{"formula": "potassium sodium plutonium oxide K₃NaPu₂O₆", "sg": "C2/c", "xc": "hybrid DFT (HSE06)", "computed least direct gap [eV]": 2.96}
{"formula": "VRh₂Pt₃ intermetallic", "sg": "Fddd", "xc": "DFT (r2SCAN)", "magnetisation [T]": 0.046, "spin polarisation at Fermi level [%]": 10}